First-principles data

When Ti5MoN6 (No. 189) is calculated with DFT (r2SCAN), the energy of formation is -1.49 eV/atom.

We ran SevenNet-l3i5 (machine-learned potential) on Ti2NiSi (No. 123) and found that its energy of formation is -0.63 eV/atom.

When ZrIrCuIn (No. 216) is calculated with DFT-PBEsol, the energy of formation is -0.42 eV/atom.

We ran vdW-DF-cx on Hf2NbTe6 (P-31m) and found that its energy of formation is -0.69 eV/atom.

We ran PBEsol+D3(BJ) on RbAuO2 (No. 12) and found that its energy of formation is -0.83 eV/atom.

We ran PET-OMAD-S (machine-learned potential) on TaRh (No. 129) and found that its energy of formation is -0.41 eV/atom.

We ran RPA@r²SCAN on VMo (No. 221) and found that its energy of formation is -0.10 eV/atom.

We ran DFT (LDA) on Ta4SbC2As (No. 187) and found that its energy of formation is -0.53 eV/atom.

When RbKNaSb (No. 186) is calculated with PET-OMAD-S (machine-learned potential), the energy of formation is -0.42 eV/atom.

We ran DFT (r2SCAN) on ordered Sr0.5Ca0.5O (No. 166) and found that its energy of formation is -3.07 eV/atom.

We ran rev-vdW-DF2 on CsRb2Au3Bi2 (R-3m) and found that its energy of formation is -0.38 eV/atom.

We ran DFT (r2SCAN) on NaBHfO4 (I-4) and found that its energy of formation is -2.83 eV/atom.

When Zr2AgIn (No. 123) is calculated with PET-MAD-S 1.6 (machine-learned potential), the energy of formation is -0.19 eV/atom.

We ran hybrid DFT (HSE06) on Cu3ZnO4 (No. 215) and found that its energy of formation is -0.43 eV/atom.

When NiMgGe (No. 129) is calculated with DFT-PBEsol, the energy of formation is -0.37 eV/atom.

We ran TM on Bi2MoO6 (I-42m) and found that its energy of formation is -1.60 eV/atom.

When WAg2Ni (No. 123) is calculated with PET-OMat-S (machine-learned potential), the energy of formation is 0.78 eV/atom.

We ran DFT-PBEsol on Ru2PtNi (No. 65) and found that its energy of formation is 0.15 eV/atom.

When AlTaGe (No. 129) is calculated with DFT-PBEsol, the energy of formation is -0.21 eV/atom.

When HfMg5 (Cmmm) is calculated with vdW-DF3-opt2, the energy of formation is 0.11 eV/atom.

We ran DFT-PBEsol on Hf4NiSi (No. 97) and found that its energy of formation is -0.53 eV/atom.

When MoSi4C5 (No. 156) is calculated with OFR2, the energy of formation is -0.05 eV/atom.

We ran DFT-PBEsol on Co2RhAl (P4/mmm) and found that its energy of formation is -0.27 eV/atom.

We ran AM05 on LiAgIn2S4 (I-4) and found that its energy of formation is -0.71 eV/atom.

We ran r²SCAN+rVV10 on HfZrPtTe6 (No. 156) (remark: doubtful: it includes the strain energy of another functional's geometry) and found that its energy of formation is -0.82 eV/atom.

We ran r²SCAN+D3(BJ) on ZrVI6 (No. 162) (remark: not the ground state) and found that its energy of formation is -1.26 eV/atom.

When Sc2C (discandium carbide) (No. 227) is calculated with DFT (r2SCAN), the energy of formation is -0.63 eV/atom.

We ran N12 on In4Al4NAs7 (No. 160) and found that its energy of formation is -0.16 eV/atom.

When WRuIrRh (No. 47) is calculated with SevenNet-0 (machine-learned potential), the energy of formation is -0.27 eV/atom.

When YCu4Si2 (No. 139) is calculated with TM (remark: doubtful: it includes the strain energy of another functional's geometry), the energy of formation is -0.24 eV/atom.

We ran r²SCAN+D3(BJ) on HfSnS2Te2 (No. 156) and found that its energy of formation is -0.84 eV/atom.

When Fr2RbH3 (No. 139) is calculated with DFT-PBEsol, the energy of formation is -0.13 eV/atom.